Computed values

cubic Mo3Si(110)/cubic InP(110) interface / r²SCAN+rVV10 (remark: this method failed a lab check: work of separation) / separation work: 3.22 J/m²
Nb–Ge(100) interface / DFT-r2SCAN / γ_int: 0.344 J/m²
P21/c Ag2SiS3(001) on Fm-3m HoN(100) / r²SCAN+rVV10 / separation work: 0.844 J/m² / minimum interfacial distance: 2.22 Å / interface dipole potential: 0.681 eV
orthorhombic LaYO3(001)/hexagonal LaSeF(10-10) interface / r²SCAN+rVV10 / separation work: 1.09 J/m² / minimum interfacial distance: 2.25 Å / interface dipole potential: -0.422 eV
hexagonal MoTe2(0001)/trigonal SnS2(0001) interface, lattice match 2 / r²SCAN+rVV10 / separation work: 0.256 J/m² / minimum interfacial distance: 3.61 Å / interface dipole potential: -0.579 eV
MgI2/PbI2 vdW heterojunction / r²SCAN+rVV10 with HSE06 band edges / conduction-band edge of MgI2 above that of PbI2: 1.78 eV
C49 ZrSi2(010)/skutterudite IrAs3(100) interface / r²SCAN+rVV10 / minimum interfacial distance: 2.32 Å / interface dipole potential: -1.63 eV
rhombohedral PdCoO2(0001)/hexagonal Co(0001) interface / r²SCAN+rVV10 / separation work: 4.93 J/m² / minimum interfacial distance: 2.36 Å / Φ(PdCoO2) − Φ(Co): -0.648 eV
PbFCl-type LaSF(001)/chalcopyrite MgGeAs2(100) heterostructure / r²SCAN+rVV10 with HSE06 band edges / valence-band edge of LaSF above that of MgGeAs2: -2.15 eV / conduction-band edge of LaSF above that of MgGeAs2: -1.31 eV
tetragonal AlGaAs2(100) [zincblende (110)]/tetragonal SnO(001) heterostructure / r²SCAN+rVV10 with HSE06 band edges / valence-band edge of AlGaAs2 above that of SnO: -0.130 eV / conduction-band edge of AlGaAs2 above that of SnO: 1.38 eV
cubic GaAs(110)/cubic Sc4C3(110) heterostructure / r²SCAN+rVV10 with HSE06 band edges / valence-band edge of GaAs above that of Sc4C3: -0.950 eV / conduction-band edge of GaAs above that of Sc4C3: -0.614 eV
trigonal TiS2(0001)/cubic Tm2O3(110) heterostructure / r²SCAN+rVV10 with HSE06 band edges (remark: 4f levels left out) / valence-band edge of TiS2 above that of Tm2O3: 0.720 eV / conduction-band edge of TiS2 above that of Tm2O3: -4.31 eV
Pm-3m PrMg(100) on C2/m Ni3Sn4(001) / r²SCAN+rVV10 / separation work: 2.36 J/m² / minimum interfacial distance: 2.63 Å / Φ(PrMg) − Φ(Ni3Sn4): -1.82 eV
trigonal MgAl2C2(10-11)/cubic AlAs(110) interface / r²SCAN+rVV10 / separation work: 0.746 J/m² / minimum interfacial distance: 2.05 Å / interface dipole potential: -1.41 eV
Mo(110)/SrO(110) / r²SCAN+rVV10 (remark: this method failed a lab check: a work of adhesion's change between two substrates) / ideal work of separation (W_sep): 1.78 J/m² / work of adhesion (limited to the metal's work of cohesion): 1.78 J/m² / wetting angle θ: 118 degrees
Cmcm NiB(010) on P-3m1 Ba5Ta4O15(0001) / r²SCAN+rVV10 with HSE06 band edges (remark: this method failed a lab check: a barrier's change between two metals on one substrate) / φ_Bn: 2.58 eV / φ_Bp: 1.77 eV
tetragonal Rb2HgO2(101)/monoclinic Ga2Se3(010) heterostructure, lattice match 2 / r²SCAN+rVV10 with HSE06 band edges / valence-band edge of Rb2HgO2 above that of Ga2Se3: -0.0780 eV / conduction-band edge of Rb2HgO2 above that of Ga2Se3: 1.26 eV
trigonal Tm2O2S(0001)/monoclinic Te2O5(10-1) interface / r²SCAN+rVV10 / separation work: 0.864 J/m² / minimum interfacial distance: 2.01 Å / interface dipole potential: -0.627 eV
orthorhombic ScSi(111)/fluorite CaF2(110) interface, lattice match 4 / r²SCAN+rVV10 / minimum interfacial distance: 2.06 Å / interface dipole potential: 2.20 eV
TiO2(100) [P42/mnm]/rock-salt NaI(100) interface / r²SCAN+rVV10 / separation work: 0.443 J/m² / minimum interfacial distance: 2.33 Å / interface dipole potential: 0.498 eV
amorphous SiO2/HfO2 with an oxide layer of 75% Nb and 25% Ce / DFT-r2SCAN (remark: a learned potential made the glass) / V_t shift: -0.355 V / increase in stack thickness: 3.24 Å / formation energy per cation from the crystalline oxide: 0.118 eV
Cmc21 WP2(111) on F-43m BeS(110) / r²SCAN+rVV10 / minimum interfacial distance: 2.14 Å / interface dipole potential: 0.00249 eV
orthorhombic CoAsS(010)/cubic SrTiO3(100) interface / r²SCAN+rVV10 / separation work: 0.809 J/m² / minimum interfacial distance: 2.63 Å / interface dipole potential: -0.495 eV
hexagonal WSe2(0001)/cubic BP(111)B interface / r²SCAN+rVV10 / separation work: 0.459 J/m² / interface dipole potential: -0.605 eV
P63/mmc BN(0001) on R-3m NaYS2(0001) / r²SCAN+rVV10 with HSE06 band edges / valence-band edge of BN above that of NaYS2: -3.10 eV / conduction-band edge of BN above that of NaYS2: -0.768 eV
CdSe/Zn0.0625Cd0.9375Se heterojunction, strained to Zn0.125Cd0.875Se (001) / HSE06 with spin–orbit coupling / conduction-band edge of Zn0.0625Cd0.9375Se above that of CdSe: 0.0286 eV / valence-band edge of CdSe above that of Zn0.0625Cd0.9375Se: 0.00527 eV / computed E_g(CdSe): 1.37 eV / computed E_g(Zn0.0625Cd0.9375Se): 1.41 eV
trigonal MgBr2(0001)/rhombohedral NaYS2(0001) heterostructure / r²SCAN+rVV10 with HSE06 band edges / valence-band edge of MgBr2 above that of NaYS2: -3.88 eV / conduction-band edge of MgBr2 above that of NaYS2: -1.60 eV
fcc Al(110)/orthorhombic ScSi(010) interface, lattice match 2 / r²SCAN+rVV10 / separation work: 2.18 J/m² / minimum interfacial distance: 2.52 Å / Φ(Al) − Φ(ScSi): 1.47 eV
SiC(110) [F-43m]/orthorhombic Sr2SnS4(100) heterostructure / r²SCAN+rVV10 with HSE06 band edges / valence-band edge of SiC above that of Sr2SnS4: 1.17 eV / conduction-band edge of SiC above that of Sr2SnS4: -0.196 eV
cubic TiPtGe(110)/orthorhombic Ca2Ge(011) interface / r²SCAN+rVV10 / separation work: 2.12 J/m² / minimum interfacial distance: 2.56 Å / interface dipole potential: 1.91 eV
Hf3Bi/a-HfO2 interface / r²SCAN with HSE06 band edges (remark: a learned potential made the glass; doubtful) / φ_Bp: 4.48 eV
ZnO/Mg0.0625Cd0.125Zn0.8125O heterojunction, strained to ZnO (0001) / HSE06 with spin–orbit coupling / conduction-band edge of Mg0.0625Cd0.125Zn0.8125O above that of ZnO: -0.210 eV / computed E_g(ZnO): 2.47 eV / computed E_g(Mg0.0625Cd0.125Zn0.8125O): 2.22 eV